With rev-vdW-DF2, we obtain for NH3 on F-precovered Ir(111) (7.8 F/nm²) (1.03 nm² cell) a closest N(ads)–Ir(surf) contact of 2.09 angstrom and a N–H bond distance in the adsorbate of 1.03 angstrom.